Simulation summary

r2SCAN+rVV10 run on amorphous SrTiO3, reaction Ti-O + H2 → Ti-H + H-O of one molecule with one Ti-O bond, at one 1.8 Å bond picked as typical, with the attacked Ti bonded to 4 O, and the leaving O to 1 Ti and 4 Sr at angles of 83°, 86°, 106° and 120° to the bond, with the molecule beside it, before it reacts (remark: a learned potential made the glass) finished: interatomic distance from the attacked Ti center to the leaving-group O = 1.81 angstrom, distance from the molecule-derived attacking H to the attacked Ti site = 5.31 angstrom, H–H separation between the attacking and transferring atoms of the molecule = 0.75 angstrom, r(leaving O···transferred H) = 2.98 angstrom